Simulation summary

Crystal  Space group  experiment  Method  Formation energy [eV/atom]
chalcopyrite As2GeMg  -  -  GGA-PBEsol  -0.23
ordered W0.875Mo0.125  #200  -  r²SCAN  0.12
CN2VZr2  #164  -  SevenNet-0 (machine-learned potential)  -1.14
Au2PdSn  #187  -  AM05  0.02
Al2InN3  #119  -  GGA-PBEsol  -0.95
OsO2  P42/mnm  formation enthalpy -70.4 kcal/mol (298 K)  PW91  -0.98
AlLaSi  #187  -  GGA-PBE  -0.67
Nb2Ta  #227  -  PET-MAD-S 1.6 (machine-learned potential)  0.13